Calculated properties

rev-vdW-DF2 gives the band of the umbrella of CH3 bonded to O (3 modes per cell) at the reacting site before the step O-H* + O-Hf(OMe)3* → (O)2Hf(OMe)2* + MeOH (earlier: Hf(OMe)4 monomer binds at O-H and loses OMe as MeOH) on a-SiO2 with 4.1 surface OH sites per nm² (simulation cell of 1.5 nm²) (remark: not checked against measurements; one small patch, and a learned potential made the glass) a per-cell infrared absorption intensity for light polarized normal to the surface of 1.3 km/mol.